Computed values

Calculations on Hf(NH3)CpCl2 adsorbed on Hf/N-terminated HfN(100) with rev-vdW-DF2 (remark: the program warned about an electronic state; some starts fell apart, so it may be short-lived) yield a longest Hf-Cl bond length within the adsorbate of 2.64 Å and a Hf-N bond length within the adsorbate of 2.45 Å.